Simulation summary

With harmonic transition-state theory on RPBE//rev-vdW-DF2, we obtain for the reaction Ru(C2H5)Cp(CO)2* → Ru(cyclo[CCHCHCHCH])(C2H5)(CO)2* + H* on Ru(0001) precovered with 3.1 C2H5 per nm² (1.59 nm² cell) (remark: may be too fast, as any rise to the separated fragments isn't counted; the reactant is unbound in this method, so this means little) a log10 of the forward rate constant in s⁻¹ at 200 °C of 4.4, a log10 of the forward rate constant in s⁻¹ at 300 °C of 5.8 and a log10 of the forward rate constant in s⁻¹ at 400 °C of 6.9.
Calculations on the reaction MoCp2Cl2* + Si* → MoCp2Cl* + SiCl* on Mo(110) with harmonic transition-state theory on r2SCAN+rVV10//rev-vdW-DF2 (remark: the same calculation in rev-vdW-DF2 missed its lab check on barriers; the barrier may be too low, as DFT didn't follow the whole path; the barrier may be far too high, as the path may not begin at the reactant's lowest pose) yield a log10 of the forward rate constant in s⁻¹ at 200 °C, per site at unit coverages of -1.9, a log10 of the forward rate constant in s⁻¹ at 300 °C, per site at unit coverages of 0.7, a log10 of the forward rate constant in s⁻¹ at 400 °C, per site at unit coverages of 2.6 and a base-10 logarithm of the per-site reverse rate constant in s⁻¹ at 300 °C and unit coverages of -21.9.